GFN1-xTB (tight binding) gives tetragonal CSi₇ in P4̄m2, tetragonal a Debye temperature Θ_D from the average sound velocity of 605.4 K.
EAM (force field) predicts that TiCoAgAl in I-4m2 (remark: doubtful: the cell is unstable against strain in DFT) has an elastic stiffness coefficient c44 of 62.95 GPa, a ν_H of 0.340, a speed of sound (longitudinal, polycrystalline) of 5.200 km s⁻¹, a transverse sound velocity v_t of the polycrystalline aggregate of 2.562 km s⁻¹ and a Debye temperature Θ_D from the average sound velocity of 342.2 K.
r2SCAN predicts that rhombohedral CrNbO₃ in R3̄c, rhombohedral has a density of states within about 0.2 eV of the Fermi energy of 0.456 states/eV per atom, a near-E_F spin polarization of 92.47 % and a max. atomic spin moment m_s of 3.981 μB.
r2SCAN predicts that Mn2AlAu in P4/mmm (on the lattice of Mn2AlZn) has a density of states within about 0.2 eV of the Fermi energy of 0.756 states/eV per atom, an avg. Fermi velocity v_F of 3.570 10⁵ m/s, a near-E_F spin polarization of -55.31 % and a max. atomic spin moment m_s of 3.249 μB.
HSE06+D3 gives C26H10F2N4S2 in P-1 (at 2 GPa) a distance from hydrogen to the furthest atom in its first coordination sphere of 1.082 angstrom and a relative volume change of -11.20 %.
HSE06+D3 predicts that trigonal Hf₂Se₁₀Sn₂Zr in P3̄m1, trigonal (biaxially strained by +1% in the (0001) plane) has a lattice parameter a of 3.812 angstrom, a cell length c of 31.55 angstrom, a ρ of 6.169 g/cc, an average nearest-neighbour interatomic distance of 2.688 angstrom, a shortest Hf–neighbor distance in the first coordination shell of 2.676 angstrom and a distance from hafnium to the furthest atom in its first coordination sphere of 2.677 angstrom.
r2SCAN gives monoclinic Na₂Se₃Si in P2₁/c, monoclinic an average electron effective mass of 0.79 m0.
r2SCAN predicts that cubic CoFeInTi in F4̄3m, cubic has a lowest ω_opt(Γ) (< 0 if imaginary) of 232.1 1/cm.